First-principles data

crystal & case & method & equilibrium length of the product's new Ge-F bond [angstrom] & equilibrium length of the product's new Ge-H bond [angstrom] \\
\hline
Ge(110) with a single hydrogen atom chemisorbed on each first-layer germanium atom & etch step (*Ge)(*GeH)2Ge(CH3) + HF(g) → (*Ge)(*GeH)GeF(CH3) + *GeH2 (HF breaking the Ge-Ge chain bond), 1.36 nm² cell & r²SCAN+rVV10 & 1.80 & 1.53 \\